Computed values

oxovanadium(V) phosphate (VPO5) [No. 129], 2D sheet, 2 monolayers | DFT-LDA | electron affinity: 6.34 eV
Pd2InO4 [No. 88], neutral H interstitial, 28 atoms/cell | mBEEF | density of states within about 0.4 eV of the Fermi level: 0.161 states/eV per atom